At the PBEsol level, monoclinic FeHgO in C2/m shows a cell length a of 8.828 Å, a unit-cell parameter b of 3.589 Å, a c-axis length of 6.148 Å, a density of 9.543 g/cm³, a mean nearest-neighbour (NN) spacing of 2.106 Å and a β angle of the conventional unit cell of 103.2 deg. According to PET-MAD-S 1.6 (machine-learned potential), tetragonal CuZn₈(110) in I4/mmm (11.4 Å film) has a specific surface energy of 1.07 J m-2. According to HSE06, tetragonal Ti₃MnRh₂ in P4/mmm has a D(E) averaged from about 0.4 eV below to about 0.4 eV above E_F of 0.510 states/eV per atom. At the r2SCAN+D3(BJ)+SOC level, the (10-10) surface of Rh2Au3Zn4 in P-3m1 (3.7 Å film) (remark: doubtful) shows a D(E) averaged from about 0.2 eV below to about 0.2 eV above E_F of 0.358 states/eV per atom. According to r2SCAN+SOC, trigonal Hf₃Ta₂NbC₆ in P3̄m1 has a D(E) averaged from about 0.4 eV below to about 0.4 eV above E_F of 0.267 states/eV per atom. At the SevenNet-l3i5 (machine-learned potential) level, orthorhombic NiPt₂Ag₅ in Cmmm shows a formation energy of 0.09 eV atom⁻¹. According to vdW-DF, Ba substituting for Rb in Rb2PdAgF6 in I4/mmm (1 in 6) has a D(E) averaged from about 0.4 eV below to about 0.4 eV above E_F of 0.328 states/eV per atom. At the PBEsol level, a (001)-cut slab of YSc₂Te₄ (about 13 Å thick (on the ordered crystal's own axes), with S for the outermost Te) shows a WF of 4.54 eV. According to LDA, trigonal ordered In₀.₅Ga₀.₅As₀.₂₅Sb₀.₇₅(112̄0) in P3m1 (11.0 Å film) has a calculated energy band gap of 0.55 eV. At the HSEsol level, a neutral vacancy on the Ni sublattice (V_Ni) (next to 2 Co, 4 Ni and 6 Pt) in monoclinic CoPt₄Ni₃ in C2/m (24-atom cell) shows a D(E) averaged from about 0.4 eV below to about 0.4 eV above E_F of 0.322 states/eV per atom, a spin polarization near E_F of -12.95 %, a net spin magnetization integrated over the cell of 17.46 μB and a maximum local spin moment of 2.330 μB. At the HSE06 level, neutral antisite Ga on the La sublattice (Ga_La) in tetragonal LaSc₂Ga₂ in I4/mmm (25-atom cell) shows a D(E) averaged from about 0.4 eV below to about 0.4 eV above E_F of 0.708 states/eV per atom. According to PBEsol, Ga on the Mn site (Ga_Mn) in cubic CaMnF₆ in Fm3̄m (1 in 4) (remark: doubtful: two programs disagree under PBEsol) has an energy of substitution of 1.65 eV. At the r2SCAN+rVV10 level, cubic Zr₂MoRh(110) in Fm3̄m (9.2 Å film) (remark: doubtful: it includes the strain energy of another functional's geometry) shows a specific surface energy of 2.44 J m-2. At the HSE06 level, the (11-20) surface of YHf2N3 in P-3m1 (8.1 Å film) shows a calculated energy band gap of 0.00 eV. At the r²SCAN level, the (100) surface of Zr2MoN3 in C2/m (17.1 Å film) shows a mean nearest-neighbour (NN) spacing of 2.174 Å, a geometric slab thickness excluding atomic radii of 15.63 Å and a shortest interatomic distance of 2.039 Å. According to r2SCAN+SOC, Bi substituting for Sb in Sc4Ge2Sb in I-42d (1 in 4) (remark: doubtful: it includes the strain energy of another functional's geometry) has an energy of substitution of 0.78 eV. According to HSE06, In substituting for Ge (9-fold site) in NiCo2Ge2 in Pmma (1 in 12) (remark: doubtful: it includes the strain energy of another functional's geometry) has an energy of substitution of 0.97 eV. According to MN15-L, a neutral vacancy on the Al sublattice (V_Al) (12-fold site) in trigonal PdAl₆Ge₂ in P31m (27-atom cell) has a D(E) averaged from about 0.4 eV below to about 0.4 eV above E_F of 0.250 states/eV per atom. At the r²SCAN level, cubic BeHg₃Te₄ in P4̄3m shows a cell length a of 6.338 Å. According to MS1, rhombohedral PbSnSSe(112̄0) in R3m (10.5 Å film) (remark: doubtful: the cells may differ in a second way, such as a distortion that only some of them made, so their differences needn't come from the stated change) has an electron affinity χ of 3.71 eV. At the r2SCAN+SOC level, orthorhombic HfRhSi(001) in Pnma (11.1 Å film) shows a specific surface energy of 2.61 J m-2. According to r²SCAN, Mn on the Sc site (Mn_Sc) (site 2 of 3) in orthorhombic ordered Sc₀.₇₅In₀.₂₅N in Pmmn (1 in 12) has a cell length a of 3.194 Å, a unit-cell parameter b of 4.563 Å, a c-axis length of 12.72 Å, a ⟨d_NN⟩ (dopant site, 6-fold coordination) of 2.223 Å and an atomic volume change ΔΩ/Ω_0 of -0.865 %. According to PBEsol, tetragonal Y₅PtSe₄ in I4/mmm has a lowest optical phonon frequency at Γ (imaginary shown as negative) of 41.17 1/cm. According to PBEsol, In2GaTe2Se in I4mm has a formation energy of -0.29 eV atom⁻¹.